With HSE06, we obtain for Nb on Mg's site in MgZnSe2 (space group P-4m2) (an ordered alloy, with the pure elements as reservoirs) (remark: a hybrid suits this metal reservoir poorly; not checked against measurements) a defect formation energy E^f for a mid-gap Fermi level of 2.37 eV, a q minimizing the formation energy E$_{f}$(q) at E$_{F}$ = E$_{g}$/2 above the VBM of 1 e, a formation energy in the +3 charge state with the Fermi level at the valence band maximum of -0.05 eV, a formation energy in the +2 charge state with the Fermi level at the valence band maximum of 0.09 eV, a formation energy in the +1 charge state with the Fermi level at the valence band maximum of 0.90 eV and a formation energy in the 0 charge state with the Fermi level at the valence band maximum of 3.43 eV.